Simulation summary

r²SCAN with spin–orbit coupling run on dicesium telluride (Cs2Te) (No. 62), electrons in the conduction band finished: Seebeck coefficient at 300 K (doping 1e+18 per cm³) = -345 μV/K, Seebeck coefficient at 300 K (doping 1e+19 per cm³) = -162 μV/K, Seebeck coefficient at 300 K (doping 1e+20 per cm³) = -46 μV/K
HSE06 with spin–orbit coupling run on Bi2GeTe4 (R-3m), electrons finished: Seebeck coefficient at 300 K (doping 1e+18 per cm³) = -187 μV/K, Seebeck coefficient at 300 K (doping 1e+19 per cm³) = -117 μV/K, Seebeck coefficient at 300 K (doping 1e+20 per cm³) = -46 μV/K
r²SCAN with spin–orbit coupling run on Bi2Sr4S (No. 64), hole carriers (remark: The undoped crystal's own electrons and holes change the coefficient by 10 μV/K or more up to 10¹⁸ per cm³ at 900 K, and the second set's often at heavier doping and lower temperature too. Those values hang on the gap, and on giving electrons and holes the same relaxation time. r2SCAN usually makes a gap too narrow. HSE06 gives these bands a gap of 0.62 eV) finished: Seebeck coefficient at 300 K (doping 1e+18 per cm³) = 362 μV/K, Seebeck coefficient at 300 K (doping 1e+19 per cm³) = 186 μV/K, Seebeck coefficient at 300 K (doping 1e+20 per cm³) = 85 μV/K, Seebeck coefficient at 300 K (doping 1e+21 per cm³) = 32 μV/K
HSE06 with spin–orbit coupling run on CsHS2O6F2 (No. 15), hole carriers (remark: The holes are so heavy that they may hop rather than move in bands, which the calculation assumes) finished: Seebeck coefficient at 300 K (doping 1e+18 per cm³) = 749 μV/K, Seebeck coefficient at 300 K (doping 1e+19 per cm³) = 550 μV/K, Seebeck coefficient at 300 K (doping 1e+20 per cm³) = 351 μV/K, Seebeck coefficient at 300 K (doping 1e+21 per cm³) = 149 μV/K
r²SCAN with spin–orbit coupling run on AlNaGe (No. 129), hole carriers (remark: The undoped crystal's own electrons and holes change the coefficient by 10 μV/K or more up to 10²⁰ per cm³ at 300 K, up to 10²¹ at 600 K and up to 10²¹ at 900 K, and the second set's often at heavier doping and lower temperature too. Those values hang on the overlap, and on giving electrons and holes the same relaxation time. r2SCAN can close a real gap. HSE06 gives these bands no gap) finished: Seebeck coefficient at 300 K (doping 1e+18 per cm³) = 36 μV/K, Seebeck coefficient at 300 K (doping 1e+19 per cm³) = 37 μV/K, Seebeck coefficient at 300 K (doping 1e+20 per cm³) = 43 μV/K, Seebeck coefficient at 300 K (doping 1e+21 per cm³) = 35 μV/K
HSE06 with spin–orbit coupling run on PbZnCa (No. 186), electrons in the conduction band finished: Seebeck coefficient at 300 K (doping 1e+18 per cm³) = -23 μV/K, Seebeck coefficient at 300 K (doping 1e+19 per cm³) = -23 μV/K, Seebeck coefficient at 300 K (doping 1e+20 per cm³) = -25 μV/K, Seebeck coefficient at 300 K (doping 1e+21 per cm³) = -24 μV/K
r²SCAN with spin–orbit coupling run on RbLiB2H8 (No. 36), electrons in the conduction band finished: Seebeck coefficient at 300 K (doping 1e+18 per cm³) = -444 μV/K, Seebeck coefficient at 300 K (doping 1e+19 per cm³) = -250 μV/K, Seebeck coefficient at 300 K (doping 1e+20 per cm³) = -89 μV/K
r²SCAN with spin–orbit coupling run on SnY2F8 (No. 12), hole carriers finished: Seebeck coefficient at 300 K (doping 1e+18 per cm³) = 658 μV/K, Seebeck coefficient at 300 K (doping 1e+19 per cm³) = 460 μV/K, Seebeck coefficient at 300 K (doping 1e+20 per cm³) = 262 μV/K, Seebeck coefficient at 300 K (doping 1e+21 per cm³) = 79 μV/K
HSE06 with spin–orbit coupling run on AgKSe (No. 129), electrons in the conduction band finished: Seebeck coefficient at 300 K (doping 1e+18 per cm³) = -289 μV/K, Seebeck coefficient at 300 K (doping 1e+19 per cm³) = -118 μV/K, Seebeck coefficient at 300 K (doping 1e+20 per cm³) = -32 μV/K
r²SCAN with spin–orbit coupling run on RbSbS2 (No. 2), electrons in the conduction band finished: Seebeck coefficient at 300 K (doping 1e+18 per cm³) = -617 μV/K, Seebeck coefficient at 300 K (doping 1e+19 per cm³) = -419 μV/K, Seebeck coefficient at 300 K (doping 1e+20 per cm³) = -225 μV/K, Seebeck coefficient at 300 K (doping 1e+21 per cm³) = -66 μV/K
r²SCAN with spin–orbit coupling run on Sr3Al2Sn2 (Immm), electrons (remark: The undoped crystal's own electrons and holes change the coefficient by 10 μV/K or more up to 10²¹ per cm³ at 300 K, up to 10²¹ at 600 K and up to 10²¹ at 900 K, and the second set's often at heavier doping and lower temperature too. Those values hang on the overlap, and on giving electrons and holes the same relaxation time. r2SCAN can close a real gap. HSE06 gives these bands no gap) finished: Seebeck coefficient at 300 K (doping 1e+18 per cm³) = -2 μV/K, Seebeck coefficient at 300 K (doping 1e+19 per cm³) = -2 μV/K, Seebeck coefficient at 300 K (doping 1e+20 per cm³) = -2 μV/K, Seebeck coefficient at 300 K (doping 1e+21 per cm³) = -1 μV/K
HSE06 with spin–orbit coupling run on ZnK3H5 (No. 140), electrons in the conduction band finished: Seebeck coefficient at 300 K (doping 1e+18 per cm³) = -566 μV/K, Seebeck coefficient at 300 K (doping 1e+19 per cm³) = -369 μV/K, Seebeck coefficient at 300 K (doping 1e+20 per cm³) = -180 μV/K, Seebeck coefficient at 300 K (doping 1e+21 per cm³) = -52 μV/K